Formula & Space group & Case & observed & Method & Remark & Result \\
\hline
IrBiAs & P2_1/c & electrons & - & r2SCAN+SOC & The undoped crystal's own electrons and holes change the coefficient by 10 μV/K or more up to 10¹⁹ per cm³ at 300 K, up to 10¹⁹ at 600 K and up to 10²⁰ at 900 K, and the second set's often at heavier doping and lower temperature too. Those values, of which some even have their sign reversed, hang on the gap, and on giving electrons and holes the same relaxation time. r2SCAN usually makes a gap too narrow. HSE06 gives these bands a gap of 0.35 eV & thermoelectric power (TEP) at 900 K with doping of 1e+18 per cubic centimetre -2 μV K⁻¹; thermoelectric power (TEP) at 900 K with doping of 1e+19 per cubic centimetre -25 μV K⁻¹; thermoelectric power (TEP) at 900 K with doping of 1e+20 per cubic centimetre -154 μV K⁻¹; thermoelectric power (TEP) at 900 K with doping of 1e+21 per cubic centimetre -93 μV K⁻¹ \\
Y3O4Br & Cmcm & - & - & r2SCAN & without LO-TO splitting & highest optical phonon frequency at Γ 593 cm^-1 \\
NiPdP & P-62m & - & - & r2SCAN & - & ω_p 4.0 eV; r.m.s. band velocity at the Fermi level 0.34 ×10⁶ m/s; logarithmic moment ω_ln of the Eliashberg function 13 meV; Allen–Dynes root-mean-square phonon frequency ω_2 19 meV; Eliashberg function moment 2∫ω α²F(ω) dω 220 meV²; phonon energy at 50% of the integrated e-ph coupling strength λ 12 meV \\
Y2ZnSe4 & Fd-3m & holes & - & r2SCAN+SOC & The undoped crystal's own electrons and holes change the coefficient by 10 μV/K or more up to 10¹⁸ per cm³ at 600 K and up to 10¹⁹ at 900 K, and the second set's often at heavier doping and lower temperature too. Those values, of which some even have their sign reversed, hang on the gap, and on giving electrons and holes the same relaxation time. r2SCAN usually makes a gap too narrow. HSE06 gives these bands a gap of 0.91 eV & thermoelectric power (TEP) at 900 K with doping of 1e+18 per cubic centimetre -82 μV K⁻¹; thermoelectric power (TEP) at 900 K with doping of 1e+19 per cubic centimetre 352 μV K⁻¹; thermoelectric power (TEP) at 900 K with doping of 1e+20 per cubic centimetre 261 μV K⁻¹; thermoelectric power (TEP) at 900 K with doping of 1e+21 per cubic centimetre 105 μV K⁻¹ \\
La2MgNiO6 & C2/m & - & - & r2SCAN+U & without LO-TO splitting & highest optical phonon frequency at Γ 703 cm^-1 \\
BaCo2Si2O7 & C2/c & absolute temperature 300 K & - & r2SCAN+U & - & cubic force at classical thermal amplitudes (% of harmonic) 15; four-phonon percentage of the total scattering rate of heat-carrying phonons 16; percentage of κ_lat carried by phonon coherences 26 \\
FeAl & P4/mmm & absolute temperature 300 K & - & r2SCAN & - & cubic force at classical thermal amplitudes (% of harmonic) 14; four-phonon percentage of the total scattering rate of heat-carrying phonons 12; percentage of κ_lat carried by phonon coherences 2 \\
Ba4TeSe3 & Pmmm & electrons & - & r2SCAN+SOC & - & thermoelectric power (TEP) at 900 K with doping of 1e+18 per cubic centimetre -640 μV K⁻¹; thermoelectric power (TEP) at 900 K with doping of 1e+19 per cubic centimetre -442 μV K⁻¹; thermoelectric power (TEP) at 900 K with doping of 1e+20 per cubic centimetre -248 μV K⁻¹; thermoelectric power (TEP) at 900 K with doping of 1e+21 per cubic centimetre -89 μV K⁻¹ \\
tetradymite-type Bi2Te2Se & R-3m & - & - & HSE06+SOC & - & 300 K thermoelectric power (TEP) without doping -63 μV K⁻¹; 600 K thermoelectric power (TEP) without doping -34 μV K⁻¹; 900 K thermoelectric power (TEP) without doping -25 μV K⁻¹ \\
SrCrF4 & I4/mcm & absolute temperature 600 K & - & r2SCAN+U & - & intragrain lattice thermal conductivity along a for a grain size of 100 nm 1.6 W/mK; grain-interior phonon thermal conductivity parallel to b at 100 nm grain size 1.6 W/mK; intragrain lattice thermal conductivity along c for a grain size of 100 nm 1.8 W/mK \\
wolframite-type GaNbO4 & - & absolute temperature 300 K & - & r2SCAN & - & frequency below which phonons contribute 50% of κ_L 85 cm^-1; frequency below which phonons contribute 90% of κ_L 281 cm^-1 \\
Ag3AuS2 & I4_132 & - & - & r2SCAN & - & per-axis rms displacement of Ag atoms from equilibrium at 0 K 0.052 Å; per-axis rms displacement of Au atoms from equilibrium at 0 K 0.042 Å; per-axis rms displacement of S atoms from equilibrium at 0 K 0.058 Å \\
Ca2PdF6 & Cmce & - & - & r2SCAN & - & constant-volume specific heat (Cv, 298 K) 0.643 kJ/(kg K) \\
beta-Li3AsO4 & - & - & formation enthalpy = -1623.4 kJ/mol (orthorhombic, 298 K) & r2SCAN & - & enthalpy of formation -2.1 eV per atom \\
MgTiN2 & Pnma & absolute temperature 600 K & - & r2SCAN & - & median mean free path of heat-carrying phonons 36 nm; median phonon group velocity (heat-carrying modes) 4.8 km s⁻¹; median phonon lifetime (heat-carrying modes) 7.2 ps \\
SrCa2V2O8 & R-3m & - & - & r2SCAN & has imaginary modes & frequency of the most unstable phonon mode -143 cm^-1; max. phonon frequency 966 cm^-1; highest LO phonon frequency at Γ 966 cm^-1 \\